First-principles data

Nb<sub>5</sub>TaAs<sub>2</sub>P<sub>4</sub> (space group Imm2, no. 44), (001) in-plane biaxial strain of -3%, no out-of-plane cell relaxation; PET-OMAD-S (machine-learned potential); ΔE vs. the undeformed cell 42.49 meV atom⁻¹; average in-plane stress (σ<sub>xx</sub> + σ<sub>yy</sub>)/2 (tensile > 0) -15.17 GPa